{"formula": "chalcopyrite MgSiAs2", "sg": "I-42d", "case": "Ca substituting for Mg, 1 in 16", "xc": "PET-OMat-S (machine-learned potential)", "substitutional energy [eV]": -0.39}
{"formula": "La₄MgZn₃", "sg": "Pmmm", "case": "substitutional calcium impurity at the lanthanum site (next to 6 La, 2 Mg and 6 Zn), 1 in 16", "xc": "r2SCAN", "substitutional energy [eV]": 0.16}
{"formula": "Al₂FeMnRh₄", "sg": "P4/mmm", "case": "substitutional silver impurity at the rhodium site, 1 in 16", "xc": "PET-OMat-S (machine-learned potential)", "substitutional energy [eV]": 1.56}
{"formula": "Ba₂LaO₆Ru", "sg": "R3̄", "case": "substitutional titanium impurity at the lanthanum site, 1 in 4", "xc": "optPBE-vdW", "remark": "not the ground state; doubtful: it includes the strain energy of another functional's geometry", "substitutional energy [eV]": 1.17}
{"formula": "α2-AlTi₃", "case": "substitutional antimony impurity at the titanium site, 1 in 18", "xc": "PBEsol", "substitutional energy [eV]": -0.21}
{"formula": "Cd₃Mg₂S₃Se₂", "sg": "Cm", "case": "substitutional phosphorus impurity at the sulfur site (next to 1 Cd and 3 Mg), 1 in 9", "xc": "r²SCAN+D4", "remark": "doubtful: it includes the strain energy of another functional's geometry", "substitutional energy [eV]": 3.33}
{"formula": "Cd₃HgTe₄", "sg": "I4̄2m", "case": "substitutional selenium impurity at the tellurium site, 1 in 16", "xc": "HSE06", "remark": "doubtful: it includes the strain energy of another functional's geometry", "substitutional energy [eV]": -0.18}
{"formula": "AgAl₅", "sg": "P3m1", "case": "substitutional copper impurity at the silver site (site 2 of 2), 1 in 8", "xc": "HSE06", "substitutional energy [eV]": -0.09}